formula	symmetry	functional	r²SCAN-calculated μ_0M_s [T]
VIrSi	Pnma	DFT (r2SCAN)	0.00
OsThCrO6	No. 149	DFT (r2SCAN)	0.00
rutile MnF2	P42/mnm	DFT (r2SCAN)	0.00
WMn2F7	No. 12	DFT (r2SCAN)	0.00